Computed values

- Li₃AlGa₂O₆ (space group C2/m): PBE+D3 energy of mixing from LiGaO2 and LiAlO2 in the P4/mmm structure 4.085 meV/atom, highest zone-centre vibration of the computed cell 713.4 cm⁻¹